SrRhGe3 (space group I4mm) (at 10 GPa) was studied in DFT (PBEsol), where its mean density of states in a window of roughly ±0.2 eV centred on EF equals 0.318 states/eV per atom.

Hf3S4Te2 (space group C2/m) (+2% biaxial strain in the (100) plane, other dimensions held) was studied in rVV10, where its mean density of states in a window of roughly ±0.2 eV centred on EF equals 0.135 states/eV per atom, its strain energy Es equals 4.785 meV atom⁻¹ and its avg. in-plane stress (+ = tension) equals 1.435 GPa.